crystal, symmetry, case, functional, result
ScAlTiO5, Cmc21, "P substituting for O (site 1 of 5), 1 in 30", HLE17, net spin moment of the cell 1 μB; largest spin moment on one atom 0.459 μB
Ta3W3Mo2, Amm2, "neutral Mo-on-Ta antisite (next to 2 Mo, 2 Ta and 4 W), 32-atom cell", BEEF-vdW, density of states within about 0.4 eV of the Fermi level 0.540 states/eV per atom